First-principles data

crystal; symmetry; system; functional; result
Tl3HgO4; Pm-3m; -; DFT-r2SCAN; "crystal density 11.62 g/cm3; cohesive energy (E_coh) 2.71 eV per atom; density of states at the Fermi energy 0.342 per eV per atom"
(0001)-oriented K3La2O4 surface; P-3m1; -; DFT-r2SCAN; electron work function 3.19 eV
HgSb2S4; C2/m; -; DFT-r2SCAN; r2SCAN-calculated ε_inf 9.44
CaFeScO4; P2_1/m; -; r2SCAN+U; "largest site-resolved magnetic moment 4.00 μ_B; J_s 0.00 T; magnetic energy difference ΔE = E_other − E_FM (lowest-energy other order) -52 meV per magnetic atom"
(-1 1 2)-oriented Ca4LaBiTa2O12 surface; P1; -; DFT-r2SCAN; surface energy 1.21 J m⁻²
(1 1 0)-oriented PdO2 surface; Pbcn; -; r2SCAN+rVV10; surface energy 1.05 J m⁻²
Ga3AlN4; I-42m; temperature: 300; DFT-HSE06; lattice part of the thermal conductivity parallel to c at 300 K (Boltzmann transport theory, HSE06 hybrid DFT) 121.09 W/m·K
CuCo3O6; C2/m; double counting: following, bands: r2scan, kelvin: 600; r2SCAN+DMFT at 600 K, paramagnetic, with an assumed rate for phonons; DMFT resistivity at 600 K 861 μΩ-cm
TiTaRe2; Fm-3m; pair: Ta Ti; PET-MAD, in a cluster expansion on structures that the potential relaxed and DFT didn't; "critical temperature for disordering predicted by a machine-learned interatomic potential's cluster expansion 200 K; complete disordering temperature (MLIP-based cluster expansion) 210 K; antisite concentration at 1000 K from a cluster expansion fitted to a machine-learned potential 50 %; chemical ordering energy from a cluster expansion fitted to a machine-learning potential 9 meV atom⁻¹"
Li2InGaTe4; I-4; -; r2SCAN+rVV10; "crystal density 4.74 g/cm3; E_hull (compound itself excluded from the hull) 1 meV atom⁻¹; cohesive energy (E_coh) 3.10 eV per atom"
In2UN4; Fd-3m; -; DFT-r2SCAN; total magnetic moment per atom 0.00 μB/atom
InGaSe3; P6_1; -; r2SCAN+rVV10; "shear elastic modulus 18 GPa; Young's modulus 46 GPa"
SrCa2MgTe4; R-3m; -; DFT-r2SCAN; formation enthalpy -1.70 eV per atom
wurtzite AlN; -; temperature: 500; DFT-r2SCAN; "phonon thermal conductivity κ_ph in the direction where it is highest, from the Boltzmann equation with r2SCAN at 500 K 165.93 W/m·K; isotopically pure average lattice thermal conductivity at 500 K (r2SCAN, BTE) 160.69 W/m·K; fractional four-phonon contribution to the inverse lifetime of heat-carrying phonons at 500 K from Boltzmann transport theory at the r2SCAN level 4.0 %; Λ at κ_cum/κ_L = 0.5 (r2SCAN phonon BTE, 500 K) 95.8 nm; κ_lat along the a axis at 500 K from the phonon Boltzmann equation in r2SCAN 165.93 W/m·K; lattice contribution to the thermal conductivity along b at 500 K (Boltzmann transport, r2SCAN meta-GGA) 165.93 W/m·K"
(1 1 1)-oriented ScSnTe surface; P4/nmm; -; DFT-r2SCAN; surface energy 0.50 J m⁻²
MgCu; Pm-3m; -; DFT-r2SCAN; volume 15.2 Å³ per atom
GeSb2Te4; R3m; -; r2SCAN+rVV10; total magnetic moment per atom 0.00 μB/atom
half-Heusler MnNiAs; -; -; phonons alone in PBEsol, with the spins held in order, at 300 K; "resistivity due to electron-phonon scattering at 300 K 14.12 μΩ-cm; electronic mean free path ℓ (300 K, phonon scattering only) 11.0 nm"
Sc17CO6N10; C2/m; -; r2SCAN, for the best-conducting or the mean polarisation; lowest plasmon energy for the most conductive or the average polarisation 1.90 eV
Li2Cu; Fmmm; spin-orbit: if heavy; r2SCAN with the coupling to phonons; γ (r2SCAN, with SOC correction if any) 3.19 mJ/(mol K²)
Tl2Sn2TeS4; C2/c; -; r2SCAN+rVV10; bulk modulus 33 GPa
K3Na2AlGe2S8; P1; -; DFT-r2SCAN; volume 27.9 Å³ per atom
cristobalite-like BPO4; -; temperature: 300, mass of: B, mass: 31.0; Boltzmann equation in r2SCAN, with B's mass set to 31; "κ_l,avg (300 K, BTE, r2SCAN, mass of one element modified) 52.18 W/m·K; r2SCAN Boltzmann-transport lattice thermal conductivity κ_l along the best-conducting direction at 300 K after mass substitution on one element 55.58 W/m·K; lattice thermal conductivity along the least conductive direction at 300 K (BTE, r2SCAN, one element's atomic mass modified) 45.36 W/m·K; κ_L,max/κ_L,min at 300 K (r²SCAN, BTE, mass of one element modified) 1.23; κ_lat (avg., isotopically pure, 300 K, r2SCAN-BTE, mass of one element modified) 53.14 W/m·K; r²SCAN BTE mode-averaged phonon linewidth normalized by frequency at 300 K with mass substitution on one element 0.70 %"
BaSrMg2Zn2P4; P-3m1; -; DFT-HSE06; "ω_max(Γ) in HSE06 without LO-TO splitting 372 1/cm; IR intensity of the strongest mode (HSE06) 1681 km/mol per formula unit; HSE06 total integrated infrared absorption intensity per unit volume 22.17 km/mol per Å³; HSE06 IR intensity ratio I_max/ΣI 33 %"